Computed values

| formula | case | method | remark | 0 K thermochemical threshold energy [eV] |
|---|---|---|---|---|
| dissociative electron ionisation of isolated Si(CF3)Cl (products: SiCl, CF3⁺, 2 e⁻) | - | B2GP-PLYP-D3(BJ)//ωB97X-D3(BJ) | not checked against measurements | 11.91 |
| F⁺ fragment ion production via e⁻ + NbF5(NH3) → NbF4(NH3) + F⁺ + 2e⁻ in the gas phase | - | ωB97M-V//ωB97X-D3(BJ) | not checked against measurements | 22.81 |
| F⁺ fragment ion production via e⁻ + CFBr2 → CBr2 + F⁺ + 2e⁻ in the gas phase | - | ωB97M-V//ωB97X-D3(BJ) | not checked against measurements | 21.67 |
| electron-impact polar dissociation of Sr(OH) gas to OH⁻ + Sr⁺ | - | B2GP-PLYP-D3(BJ)//ωB97X-D3(BJ) | not checked against measurements | 7.96 |
| RuO2 + F⁻ channel of DEA to gaseous RuO2F | - | CCSD(T)//ωB97X-D3(BJ) | not checked against measurements; some of this molecule's thresholds have a large triples correction | 0.79 |
| gas-phase dissociative ionization e⁻ + ZnMe(SMe) → ZnMe⁺ + SMe + 2 e⁻ | - | B2GP-PLYP-D3(BJ)//ωB97X-D3(BJ) | not checked against measurements | 10.58 |
| gas-phase ion-pair formation e⁻ + Te(SiMe3)Cl → Te(SiMe3)⁺ + Cl⁻ + e⁻ | - | B2GP-PLYP-D3(BJ)//ωB97X-D3(BJ) | not checked against measurements | 6.92 |
| gas-phase dipolar dissociation e⁻ + PtCl(CO)2 → PtCl(CO)⁻ + CO⁺ + e⁻ | - | ωB97M-V//ωB97X-D3(BJ) | not checked against measurements; unsure, as CCSD(T) disagrees | 11.69 |
| gas-phase dissociative ionization e⁻ + guan → (CH3)2NC(N)NCH(CH3)2 + iPr⁺ + 2 e⁻ | parent molecule: the neutral radical of the N,N'-diisopropyl-2-dimethylamidoguanidinato ligand | r2SCAN-D4//ωB97X-D3(BJ) | not checked against measurements | 10.16 |
| gas-phase dissociative ionization e⁻ + In(MeCp)Me → InMe⁺ + MeCp + 2 e⁻ | - | r2SCAN-D4//ωB97X-D3(BJ) | not checked against measurements | 8.44 |
| the gas-phase dissociative ionization e⁻ + ZrCl(NMe2) → Zr(NMe2)⁺ (rearranged) + Cl + 2 e⁻ | - | CCSD(T)//ωB97X-D3(BJ) | not checked against measurements; a ground state's spin is unsure | 10.95 |
| CHFCHCF2⁻ formation from gas-phase CF3CH=CHF by electron attachment with loss of a neutral fluorine atom | parent molecule: (E)-1,3,3,3-tetrafluoropropene | B2GP-PLYP-D3(BJ)//ωB97X-D3(BJ) | not checked against measurements | 4.08 |
| gas-phase ion-pair formation e⁻ + Co(NMe2)2 → Co(NMe2)⁺ + NMe2⁻ + e⁻ | - | B2GP-PLYP-D3(BJ)//ωB97X-D3(BJ) | not checked against measurements | 8.94 |
| the gas-phase dissociative electron attachment e⁻ + MnF2 → MnF + F⁻ | - | ωB97M-V//ωB97X-D3(BJ) | not checked against measurements | 2.25 |
| gas-phase ion-pair formation e⁻ + ZrCpBr2 → ZrBr2⁺ + Cp⁻ + e⁻ | - | B2GP-PLYP-D3(BJ)//ωB97X-D3(BJ) | not checked against measurements | 10.23 |
| the gas-phase dissociative ionization e⁻ + Se(OEt) → Se⁺ + OEt + 2 e⁻ | - | ωB97M-V//ωB97X-D3(BJ) | not checked against measurements; a structure keeps a stray imaginary mode | 12.04 |
| Cl-loss channel forming WBr4⁻ in DEA to gaseous WClBr4 | - | ωB97M-V//ωB97X-D3(BJ) | not checked against measurements; far from the other functionals | 0.07 |
| gas-phase dissociative electron attachment e⁻ + iBu → CH3CH(CH)CH3 + H⁻ | parent molecule: isobutyl radical | PBE0-D3(BJ)//ωB97X-D3(BJ) | not checked against measurements | 3.91 |
| gas-phase reaction e + Fe(NO) → Fe⁺ + NO + 2e | - | B2GP-PLYP-D3(BJ)//ωB97X-D3(BJ) | not checked against measurements; a ground state's spin is unsure | 8.43 |
| gas-phase ion-pair formation e⁻ + SnH2(OMe)2 → SnH(OMe)2⁺ + H⁻ + e⁻ | - | PBE0-D3(BJ)//ωB97X-D3(BJ) | not checked against measurements | 9.72 |
| dissociative electron ionisation of isolated Mo(CO)4(NH3) (products: Mo(CO)3(NH3), CO⁺, 2 e⁻) | - | r2SCAN-D4//ωB97X-D3(BJ) | not checked against measurements | 15.57 |
| gas-phase dissociative electron attachment e⁻ + Hf(OEt)4 → Hf(OEt)3 + OEt⁻ | - | ωB97M-V//ωB97X-D3(BJ) | not checked against measurements | 3.52 |
| gas-phase dissociative ionization e⁻ + Ta(NEt)H3 → TaH3 + NEt⁺ (rearranged) + 2 e⁻ | - | B2GP-PLYP-D3(BJ)//ωB97X-D3(BJ) | not checked against measurements | 13.78 |
| gas-phase ion-pair formation e⁻ + InH2(OEt) → InH(OEt)⁺ + H⁻ + e⁻ | - | PBE0-D3(BJ)//ωB97X-D3(BJ) | not checked against measurements | 9.01 |
| gas-phase dissociative ionization e⁻ + Ga(MeCp)Me → GaMe⁺ + MeCp + 2 e⁻ | - | B2GP-PLYP-D3(BJ)//ωB97X-D3(BJ) | not checked against measurements | 9.03 |
| reaction WF3(NH2)(g) + e⁻ → WF2(NH2)⁺(g) + F(g) + 2e⁻ | - | PBE0-D3(BJ)//ωB97X-D3(BJ) | not checked against measurements; a ground state's spin is unsure | 12.70 |
| the gas-phase ion-pair formation e⁻ + C6F6 → C6F5⁺ + F⁻ + e⁻ | parent molecule: hexafluorobenzene | B2GP-PLYP-D3(BJ)//ωB97X-D3(BJ) | not checked against measurements; a ground state's spin is unsure | 11.55 |
| the gas-phase dissociative ionization e⁻ + InMe2(SH) → InMe2 + SH⁺ + 2 e⁻ | - | B2GP-PLYP-D3(BJ)//ωB97X-D3(BJ) | not checked against measurements | 13.68 |
| gas-phase dissociative ionization e⁻ + ZnMe2(NH3) → ZnMe2⁺ + NH3 + 2 e⁻ | - | CCSD(T)//ωB97X-D3(BJ) | not checked against measurements | 9.30 |
| gas-phase dissociative electron attachment e⁻ + HfCp2H → HfCp2⁻ + H | - | B2GP-PLYP-D3(BJ)//ωB97X-D3(BJ) | not checked against measurements | 3.14 |
| gas-phase dissociative electron attachment e⁻ + LaMe3 → LaMe2 + CH3⁻ | - | ωB97M-V//ωB97X-D3(BJ) | not checked against measurements | 2.77 |
| the gas-phase ion-pair formation e⁻ + GeF2(NH2)2 → GeF2(NH2)⁺ + NH2⁻ + e⁻ | - | PBE0-D3(BJ)//ωB97X-D3(BJ) | not checked against measurements | 11.66 |